Relaxed structures from a DFT study of Mg on Ga's site at the Ga core of the 30° Shockley partial in GaP (F-43m)

They can include metastable forms and reference structures, such as a clean host or a free molecule. Learned potentials proposed many of the starting structures, and made any amorphous part.

The defect in the dipole's cell (Ga287MgP288, net moment 1 μB), relaxed in r2SCAN:
576
Lattice="20.6184 -18.908 0.9328 19.5518 18.908 -0.8187 0 0 15.4207" pbc="T T T"
P 12.013 9.036 -0.34
Ga 27.622 9.832 -0.275
P 16.533 5.893 -0.173
Ga 25.437 6.681 -0.181
P 18.739 9.032 -0.157
P 25.41 9.034 -0.194
Ga 14.257 9.815 -0.226
P 14.282 12.184 -0.207
P 21.069 2.741 -0.055
Ga 16.597 3.535 -0.108
Ga 23.281 3.53 -0.072
P 23.223 5.888 -0.134
Ga 18.763 6.673 -0.139
Ga 20.966 9.815 -0.148
P 20.968 12.175 -0.121
Ga 16.525 12.964 -0.134
Ga 23.19 12.961 -0.144
P 16.586 15.326 -0.06
P 23.21 15.319 -0.075
Ga 14.628 0.391 0.047
Ga 18.828 16.13 -0.028
P 12.472 -0.447 0.114
Ga 21.188 0.384 0.056
Ga 12.495 -2.812 0.267
Ga 25.803 -2.765 0.255
P 28.159 -6.686 0.4
Ga 10.319 -6.059 0.447
P 30.407 -3.473 0.413
Ga 30.398 -5.86 0.494
P 10.347 -3.747 0.451
P 8.071 -6.738 0.572
Ga 5.867 -2.791 0.693
Ga 32.677 -2.708 0.795
P 5.903 -0.416 0.844
Ga 3.755 0.42 0.928
P 39.621 -0.408 1.048
P 32.819 -0.338 1.11
Ga 37.43 0.402 1.094
P 4.059 2.77 1.153
Ga 6.334 3.532 1.229
P 6.384 5.898 1.324
Ga 33.161 3.606 1.417
P 33.2 5.953 1.466
Ga 8.64 6.653 1.501
P 9.215 -0.607 1.616
P 10.987 2.693 1.619
P 30.94 2.906 1.607
Ga 28.74 6.766 1.638
P 28.738 9.1 1.646
Ga 10.892 9.847 1.563
Ga 13.215 3.522 1.732
P 13.162 5.886 1.659
P 26.552 5.91 1.743
Ga 15.4 6.671 1.739
P 15.386 9.035 1.713
Ga 24.3 9.817 1.743
P 17.729 2.746 1.845
Ga 26.602 3.549 1.801
P 19.886 5.889 1.798
Ga 22.107 6.673 1.793
P 22.08 9.031 1.777
Ga 17.621 9.817 1.768
P 17.637 12.179 1.795
P 24.296 12.172 1.767
Ga 19.868 12.967 1.817
P 28.855 -0.397 1.938
P 24.397 2.748 1.865
Ga 19.948 3.53 1.861
P 19.916 15.328 1.89
Ga 22.144 16.13 1.88
P 15.674 -0.401 2.019
P 22.295 -0.409 2.008
Ga 11.314 0.366 1.968
Ga 17.877 0.391 1.991
Ga 24.489 0.39 1.996
P 18.009 -16.139 2.102
Ga 20.235 -15.342 2.079
P 20.227 -3.548 2.116
Ga 15.784 -2.759 2.128
Ga 22.446 -2.766 2.126
P 20.296 -12.982 2.159
Ga 15.865 -12.177 2.211
Ga 22.529 -12.198 2.175
P 15.867 -9.824 2.241
P 22.547 -9.836 2.204
Ga 18.088 -9.043 2.201
P 18.064 -6.686 2.188
P 24.772 -6.695 2.229
Ga 20.286 -5.905 2.177
P 13.582 -3.565 2.209
P 26.962 -3.546 2.218
Ga 30.907 0.644 2.233
Ga 24.783 -9.059 2.253
Ga 13.618 -5.92 2.255
Ga 27.007 -5.909 2.3
Ga 9.197 -2.895 2.306
Ga 29.19 -2.721 2.264
P 29.277 -9.872 2.396
Ga 11.421 -9.071 2.367
P 11.413 -6.732 2.389
P 31.529 -6.677 2.451
Ga 6.961 -5.955 2.516
Ga 33.78 -5.915 2.637
P 6.976 -3.607 2.567
P 33.83 -3.545 2.705
Ga 7.213 0.378 2.655
Ga 36.098 -2.779 2.803
P 2.716 -0.409 2.852
Ga 0.53 0.404 2.897
P 36.313 -0.415 2.989
Ga 34.124 0.384 3.041
P 7.505 2.703 3.142
P 34.246 2.762 3.3
Ga 32.097 6.731 3.416
Ga 9.789 3.443 3.479
P 9.775 5.834 3.456
P 29.857 6.029 3.548
P 12.016 9.038 3.514
Ga 29.879 3.708 3.556
Ga 12.013 6.657 3.562
Ga 14.257 9.821 3.627
Ga 27.626 9.855 3.59
P 14.279 12.192 3.642
P 14.359 2.742 3.701
P 27.726 2.762 3.721
P 16.531 5.889 3.683
P 23.226 5.894 3.724
Ga 18.761 6.673 3.718
Ga 25.439 6.69 3.673
P 18.741 9.034 3.699
P 25.415 9.046 3.664
Ga 20.969 9.82 3.708
P 20.98 12.182 3.734
Ga 16.522 12.967 3.722
Ga 23.206 12.973 3.712
P 21.073 2.745 3.804
Ga 16.589 3.529 3.751
Ga 23.284 3.536 3.785
P 16.577 15.331 3.797
P 23.255 15.335 3.776
Ga 18.819 16.129 3.829
P 18.997 -0.401 3.93
P 25.606 -0.406 3.942
Ga 14.505 0.388 3.912
Ga 21.199 0.388 3.926
Ga 27.797 0.383 3.885
P 21.334 -16.138 3.998
Ga 16.907 -15.341 4.045
Ga 23.577 -15.343 4.02
Ga 19.11 -2.758 4.035
P 12.288 -0.42 3.976
P 16.962 -12.979 4.122
P 23.642 -12.981 4.104
Ga 19.187 -12.192 4.094
P 19.199 -9.831 4.126
Ga 21.428 -9.049 4.128
P 21.409 -6.689 4.113
Ga 16.951 -5.902 4.117
Ga 23.64 -5.911 4.142
P 23.584 -3.552 4.075
P 16.899 -3.546 4.06
Ga 12.445 -2.774 4.12
Ga 25.81 -2.76 4.112
Ga 25.888 -12.207 4.175
P 25.915 -9.838 4.192
Ga 14.759 -9.043 4.18
P 14.737 -6.692 4.173
P 12.546 -9.838 4.266
Ga 28.16 -9.056 4.298
P 28.169 -6.674 4.251
Ga 10.274 -5.91 4.302
Ga 30.409 -5.845 4.341
P 10.239 -3.542 4.301
P 30.436 -3.451 4.253
P 8.064 -6.708 4.434
Ga 5.935 -2.782 4.544
Ga 32.729 -2.745 4.64
P 6.147 -0.416 4.639
Ga 3.923 0.394 4.741
Ga 31.011 0.629 4.731
P 39.583 -0.409 4.912
P 33.066 -0.413 4.998
Ga 37.391 0.403 4.954
P 4.089 2.758 4.998
Ga 6.356 3.517 5.071
P 6.396 5.89 5.167
Ga 33.192 3.625 5.252
P 33.213 5.966 5.322
P 30.998 2.876 5.428
Ga 8.647 6.65 5.351
Ga 10.893 9.85 5.416
P 10.96 2.688 5.484
P 13.156 5.879 5.518
Ga 28.751 6.75 5.496
P 28.741 9.09 5.502
Ga 13.197 3.51 5.594
Ga 26.605 3.552 5.634
P 26.556 5.911 5.596
Ga 15.394 6.669 5.593
Ga 22.105 6.675 5.649
P 15.384 9.034 5.566
P 22.078 9.032 5.634
Ga 17.62 9.818 5.621
Ga 24.297 9.817 5.6
P 17.639 12.181 5.647
P 24.293 12.171 5.629
P 17.726 2.747 5.7
P 24.404 2.748 5.72
Ga 19.946 3.532 5.716
P 19.884 5.89 5.654
Ga 19.872 12.971 5.668
P 19.927 15.332 5.737
Ga 22.159 16.137 5.723
P 15.661 -0.401 5.84
P 29.084 -0.339 5.785
Ga 17.863 0.391 5.829
Ga 20.233 -15.34 5.935
P 22.317 -0.404 5.873
Ga 11.152 0.356 5.906
Ga 24.522 0.391 5.859
P 18.003 -16.139 5.955
P 20.295 -12.979 6.013
Ga 22.529 -12.192 6.031
P 18.066 -6.681 6.048
Ga 20.289 -5.901 6.035
P 13.565 -3.557 6.043
P 20.233 -3.542 5.977
Ga 15.768 -2.758 5.973
Ga 22.455 -2.761 5.985
Ga 15.876 -12.169 6.065
P 15.871 -9.817 6.099
P 22.552 -9.829 6.059
Ga 24.79 -9.05 6.108
Ga 18.092 -9.037 6.058
P 24.786 -6.684 6.082
Ga 13.611 -5.911 6.099
P 26.997 -3.523 6.066
Ga 29.232 -2.687 6.103
P 29.281 -9.873 6.248
Ga 11.418 -9.062 6.194
P 11.403 -6.719 6.196
Ga 27.025 -5.894 6.152
P 31.53 -6.674 6.303
Ga 9.17 -2.848 6.318
Ga 6.954 -5.949 6.387
Ga 33.784 -5.928 6.5
P 6.962 -3.609 6.457
P 33.838 -3.561 6.574
Ga 36.101 -2.777 6.67
P 2.765 -0.401 6.652
Ga 0.565 0.403 6.714
Ga 7.137 0.386 6.67
P 9.215 -0.581 6.782
P 36.311 -0.411 6.883
Ga 34.136 0.435 6.921
P 7.47 2.726 7.018
P 34.258 2.791 7.155
Ga 9.764 3.442 7.34
P 9.769 5.835 7.315
Ga 32.098 6.745 7.266
Ga 29.888 3.625 7.368
P 29.88 5.97 7.395
Ga 12.008 6.658 7.417
P 12.014 9.039 7.369
Ga 27.621 9.842 7.443
P 16.53 5.894 7.538
Ga 25.437 6.682 7.528
P 25.411 9.036 7.518
Ga 14.259 9.814 7.483
P 14.285 12.182 7.5
P 14.365 2.737 7.556
P 27.721 2.781 7.574
Ga 16.586 3.535 7.605
Ga 23.283 3.534 7.637
P 23.223 5.891 7.578
Ga 18.759 6.675 7.573
P 18.738 9.035 7.554
Ga 20.965 9.82 7.563
P 20.972 12.18 7.591
Ga 16.528 12.967 7.577
Ga 23.195 12.971 7.568
P 23.229 15.329 7.636
Ga 27.905 0.434 7.687
P 21.07 2.743 7.657
P 16.591 15.331 7.654
Ga 18.837 16.131 7.683
P 21.343 -16.138 7.846
P 12.404 -0.422 7.812
P 18.971 -0.398 7.783
P 25.701 -0.396 7.783
Ga 14.572 0.382 7.766
Ga 21.185 0.386 7.777
Ga 16.927 -15.332 7.904
Ga 23.588 -15.348 7.864
P 16.881 -3.539 7.913
P 23.607 -3.541 7.928
Ga 19.097 -2.755 7.888
P 16.97 -12.973 7.978
P 23.647 -12.985 7.951
Ga 19.194 -12.187 7.95
Ga 25.895 -12.217 8.022
P 19.206 -9.827 7.98
P 25.918 -9.844 8.044
Ga 14.75 -9.036 8.034
Ga 21.435 -9.044 7.983
P 14.722 -6.682 8.028
P 21.42 -6.683 7.967
Ga 16.94 -5.896 7.971
Ga 23.652 -5.903 7.995
Ga 12.455 -2.78 7.977
Ga 25.841 -2.755 7.963
P 12.529 -9.815 8.118
P 28.168 -6.678 8.107
P 30.423 -3.464 8.111
Ga 28.16 -9.061 8.151
Ga 10.31 -6.009 8.164
Ga 30.408 -5.86 8.199
P 10.307 -3.699 8.169
P 8.07 -6.728 8.288
Ga 5.89 -2.762 8.408
Ga 32.699 -2.774 8.491
P 5.972 -0.395 8.567
Ga 3.809 0.407 8.63
P 32.971 -0.404 8.806
P 39.643 -0.408 8.757
Ga 37.451 0.405 8.805
P 4.065 2.765 8.862
Ga 6.337 3.527 8.935
P 6.387 5.895 9.031
Ga 33.221 3.633 9.117
P 33.21 5.971 9.173
Ga 8.642 6.649 9.208
Ga 30.994 0.638 9.276
P 10.974 2.687 9.335
P 30.993 2.922 9.326
Ga 28.76 6.733 9.338
P 28.745 9.076 9.348
Ga 10.891 9.846 9.273
Ga 13.198 3.518 9.442
P 13.158 5.885 9.37
P 26.56 5.908 9.449
P 15.383 9.036 9.426
Ga 26.604 3.552 9.507
P 19.881 5.889 9.508
Ga 15.394 6.671 9.45
Ga 22.103 6.673 9.503
P 22.076 9.031 9.487
Ga 17.619 9.818 9.478
Ga 24.296 9.816 9.453
P 17.636 12.181 9.506
P 24.292 12.17 9.479
Ga 19.868 12.97 9.527
P 9.146 -0.591 9.571
P 17.72 2.746 9.555
P 24.406 2.746 9.569
Ga 19.941 3.53 9.57
P 19.92 15.331 9.603
Ga 22.152 16.133 9.588
P 15.641 -0.399 9.736
P 22.338 -0.403 9.704
P 28.995 -0.386 9.716
Ga 11.238 0.35 9.707
Ga 17.849 0.39 9.702
Ga 24.551 0.389 9.691
P 18.016 -16.136 9.814
Ga 20.244 -15.341 9.789
P 20.236 -3.542 9.821
Ga 15.763 -2.756 9.84
Ga 22.459 -2.761 9.832
P 20.302 -12.98 9.868
Ga 15.879 -12.168 9.92
Ga 22.536 -12.196 9.883
P 15.871 -9.817 9.947
P 22.554 -9.832 9.913
Ga 18.093 -9.037 9.909
P 18.068 -6.681 9.894
P 24.785 -6.687 9.937
Ga 20.291 -5.9 9.884
P 13.558 -3.551 9.916
P 26.996 -3.53 9.931
Ga 24.791 -9.054 9.96
Ga 13.606 -5.907 9.966
Ga 27.024 -5.902 10.012
Ga 29.247 -2.75 10.001
P 29.278 -9.875 10.105
Ga 11.417 -9.061 10.076
P 11.401 -6.718 10.102
Ga 9.175 -2.847 10.068
P 31.527 -6.677 10.164
Ga 6.954 -5.951 10.229
Ga 33.783 -5.933 10.35
P 6.968 -3.61 10.29
P 33.835 -3.568 10.419
Ga 36.094 -2.776 10.514
Ga 7.237 0.376 10.476
P 2.741 -0.406 10.56
Ga 0.547 0.402 10.609
P 36.304 -0.405 10.691
Ga 34.131 0.442 10.779
P 7.483 2.719 10.87
P 34.251 2.801 11.029
Ga 32.101 6.726 11.129
Ga 9.766 3.436 11.184
P 9.771 5.83 11.171
P 29.872 5.983 11.249
P 12.013 9.036 11.226
Ga 29.864 3.648 11.308
Ga 12.008 6.654 11.272
Ga 14.254 9.82 11.341
Ga 27.629 9.841 11.291
P 14.348 2.735 11.411
P 27.707 2.77 11.442
P 16.526 5.886 11.394
P 23.226 5.892 11.429
Ga 18.756 6.67 11.428
Ga 25.44 6.687 11.381
P 18.738 9.031 11.409
P 25.415 9.041 11.37
Ga 20.966 9.818 11.418
P 14.274 12.191 11.362
P 20.976 12.179 11.446
Ga 16.517 12.968 11.432
Ga 23.202 12.97 11.422
P 21.073 2.743 11.506
Ga 16.581 3.525 11.462
Ga 23.283 3.534 11.489
P 16.57 15.333 11.509
P 23.247 15.333 11.493
Ga 18.814 16.13 11.539
P 19.001 -0.402 11.621
P 25.661 -0.403 11.641
Ga 14.479 0.382 11.645
Ga 21.205 0.386 11.612
P 21.336 -16.139 11.71
Ga 23.578 -15.345 11.726
Ga 19.11 -2.759 11.738
P 12.251 -0.418 11.734
Ga 27.861 0.421 11.652
Ga 16.922 -15.331 11.76
P 16.969 -12.97 11.834
P 23.642 -12.984 11.813
Ga 19.194 -12.188 11.803
P 19.203 -9.827 11.833
Ga 21.432 -9.047 11.836
P 21.413 -6.687 11.819
Ga 16.951 -5.903 11.823
Ga 23.644 -5.91 11.849
P 16.898 -3.547 11.761
P 23.593 -3.548 11.78
Ga 12.435 -2.77 11.843
Ga 25.824 -2.763 11.825
Ga 25.887 -12.209 11.88
P 25.914 -9.841 11.902
Ga 14.758 -9.044 11.887
P 14.736 -6.692 11.875
P 12.545 -9.843 11.969
Ga 28.158 -9.062 12.007
P 28.166 -6.682 11.966
Ga 10.269 -5.911 12.032
P 10.23 -3.542 12.05
P 30.436 -3.466 11.998
P 8.063 -6.72 12.139
Ga 30.406 -5.856 12.061
Ga 5.926 -2.788 12.257
Ga 32.742 -2.751 12.352
P 6.115 -0.421 12.405
Ga 3.903 0.397 12.481
P 33.033 -0.427 12.626
P 39.573 -0.407 12.617
Ga 37.375 0.401 12.666
P 4.08 2.761 12.714
Ga 6.342 3.535 12.781
P 6.389 5.9 12.883
Ga 33.18 3.658 12.995
P 33.222 5.992 13.04
Ga 8.642 6.653 13.06
Ga 10.891 9.847 13.129
P 10.938 2.666 13.208
P 30.984 2.958 13.198
P 13.148 5.868 13.229
Ga 28.754 6.736 13.198
P 28.743 9.077 13.201
Ga 13.188 3.496 13.305
P 26.553 5.91 13.303
Ga 15.389 6.662 13.305
P 15.38 9.028 13.279
P 22.077 9.028 13.342
Ga 17.616 9.813 13.332
Ga 24.297 9.811 13.308
P 24.289 12.164 13.338
P 17.73 2.745 13.405
P 24.392 2.745 13.424
Ga 19.949 3.529 13.422
Ga 26.589 3.555 13.37
P 19.885 5.887 13.362
Ga 22.106 6.671 13.356
P 17.634 12.177 13.356
Ga 19.866 12.967 13.378
P 19.915 15.329 13.448
Ga 22.144 16.134 13.433
P 15.684 -0.408 13.541
Ga 17.881 0.389 13.528
Ga 24.506 0.386 13.542
Ga 20.229 -15.343 13.646
P 22.306 -0.408 13.559
P 28.896 -0.429 13.608
P 17.999 -16.141 13.672
P 20.291 -12.983 13.724
Ga 22.524 -12.198 13.74
Ga 20.29 -5.902 13.741
P 13.58 -3.57 13.746
P 20.231 -3.545 13.679
Ga 15.781 -2.764 13.681
Ga 22.451 -2.765 13.687
Ga 11.173 0.351 13.725
Mg 31.085 0.579 13.669
Ga 15.883 -12.157 13.779
P 15.876 -9.809 13.807
P 22.544 -9.838 13.769
Ga 24.78 -9.065 13.818
Ga 18.096 -9.035 13.767
P 18.068 -6.68 13.753
P 24.766 -6.704 13.794
Ga 13.619 -5.924 13.808
P 26.955 -3.57 13.787
Ga 29.178 -2.748 13.847
Ga 11.422 -9.082 13.903
P 11.414 -6.742 13.903
Ga 27 -5.926 13.868
P 29.277 -9.873 13.961
P 31.526 -6.679 14.022
Ga 6.953 -5.968 14.09
Ga 9.162 -2.893 14.079
Ga 33.775 -5.92 14.22
P 6.95 -3.625 14.17
P 33.82 -3.554 14.305
Ga 36.084 -2.781 14.382
P 2.731 -0.402 14.372
Ga 0.538 0.404 14.428
Ga 7.071 0.4 14.416
P 36.284 -0.415 14.597
Ga 34.097 0.405 14.626
P 7.458 2.732 14.729
P 9.153 -0.601 14.765
P 34.242 2.778 14.876
P 9.764 5.839 15.027
Ga 32.088 6.742 14.987
Ga 9.757 3.453 15.054
Ga 29.859 3.681 15.118
P 29.854 6.013 15.126
Ga 12.007 6.656 15.128
P 14.374 2.737 15.264
P 27.699 2.769 15.288
Ga 27.748 0.4 15.436
P 18.98 -0.401 15.486
P 25.573 -0.411 15.504
P 21.334 -16.139 15.559
Ga 16.908 -15.338 15.618
Ga 23.578 -15.345 15.576
P 23.579 -3.556 15.638
P 16.891 -3.545 15.621
Ga 19.105 -2.758 15.596
P 16.963 -12.977 15.691
P 23.64 -12.984 15.664
Ga 19.188 -12.193 15.662
Ga 25.887 -12.215 15.736
P 19.2 -9.833 15.691
Ga 21.427 -9.052 15.694
Ga 14.753 -9.041 15.745
P 14.73 -6.689 15.737
P 21.408 -6.692 15.678
Ga 16.947 -5.902 15.681
Ga 23.636 -5.916 15.706
P 12.532 -9.82 15.831
P 25.911 -9.846 15.758
Ga 28.155 -9.064 15.864
